- TaMoCo4Al2 (P4/mmm), +1.5% biaxial strain in the (001) plane: LDA (VWN) total magnetic moment per atom 0.46 μ_B/atom
- Fe$_{2}$PtPd (Pmmm, no. 47): rSCAN total magnetic moment per atom 1.80 μ_B/atom
- MnFe$_{2}$MgN (P4/mmm, no. 123), +2% equibiaxial strain in (001): LDA+SOC total magnetic moment per atom 0.77 μ_B/atom
- Ta$_{4}$CrFe$_{3}$ (P4/mmm, no. 123): DFT-r2SCAN total magnetic moment per atom 0.41 μ_B/atom
- CoNiAl$_{4}$O$_{8}$ (F-43m, no. 216): LDA+U (remark: not the ground state) total magnetic moment per atom 0.36 μ_B/atom
- Ni$_{4}$Au$_{3}$ (I4/mmm, no. 139), FM: r²SCAN+rVV10 total magnetic moment per atom 0.39 μ_B/atom
- Fe$_{5}$Co$_{2}$Ni (Cmm2, no. 35), +2% strain applied along the [100] axis: DFT-PBEsol total magnetic moment per atom 1.99 μ_B/atom
- hcp Ni (P6$_{3}$/mmc, no. 194), +3% [0001] uniaxial strain, lateral dimensions fixed: DFT-PBEsol total magnetic moment per atom 0.63 μ_B/atom; vs lab value: unstrained Ni (Fm-3m): saturation moment per atom = 0.606 μB (extrapolated to 0 K)
- Mn$_{4}$FePtNi$_{4}$ (P4mm, no. 99), +1.6% equibiaxial strain in (001): DFT-PBEsol total magnetic moment per atom 1.92 μ_B/atom
- Fe$_{3}$Ni$_{5}$ (R-3m, no. 166), +1.6% equibiaxial strain in (0001): mBEEF total magnetic moment per atom 1.50 μ_B/atom
- V$_{9}$O$_{17}$ (P-1, no. 2), +0.75% equibiaxial strain in (001): DFT-PBEsol total magnetic moment per atom 0.42 μ_B/atom
- CrC (Fm-3m), -2% biaxial strain in the (001) plane: AM05 (remark: doubtful) total magnetic moment per atom 0.00 μ_B/atom
- CoNi (Pmma, no. 51), at 5 GPa: DFT-r2SCAN total magnetic moment per atom 1.32 μ_B/atom; vs lab value: Co0.5Ni0.5 (alloy, fcc, Fm-3m) at ambient pressure: saturation moment per atom = 1.173 μB (298 K)
- MnCoZn$_{6}$ (Fm-3m, no. 225): WC total magnetic moment per atom 0.41 μ_B/atom
- RuCoSi (P4/nmm, no. 129), biaxially strained by +3% in the (001) plane, cell otherwise fixed: DFT-PBEsol total magnetic moment per atom 0.35 μ_B/atom
- D019 Ni$_{3}$In, at 8 GPa: BEEF-vdW total magnetic moment per atom 0.11 μ_B/atom
- EuCuSH (P4/nmm, no. 129): DFT-r2SCAN total magnetic moment per atom 1.75 μ_B/atom
- U2IrC2 (I4/mmm): PBEsol+SOC total magnetic moment per atom 0.18 μ_B/atom
- Ti$_{3}$Cu$_{4}$ (I4/mmm, no. 139), +1.5% [110] uniaxial strain, lateral dimensions fixed: DFT-PBEsol total magnetic moment per atom 0.05 μ_B/atom
- CoPd$_{2}$ (Cmcm, no. 63): LDA (VWN) total magnetic moment per atom 0.86 μ_B/atom
- Ba$_{6}$Ni$_{5}$O$_{15}$ (R32, no. 155), at 6 GPa: BEEF-vdW total magnetic moment per atom 0.08 μ_B/atom
- Co$_{2}$CuAl (P4/mmm, no. 123): DFT-PBEsol total magnetic moment per atom 0.48 μ_B/atom
- LaCrH$_{6}$ (R-3m, no. 166): r²SCANh total magnetic moment per atom 0.00 μ_B/atom
- H$_{4}$MnO$_{2}$F$_{2}$ (C2/m, no. 12), with the lattice vectors of H$_{4}$CuO$_{2}$F$_{2}$: rev-vdW-DF2 total magnetic moment per atom 0.56 μ_B/atom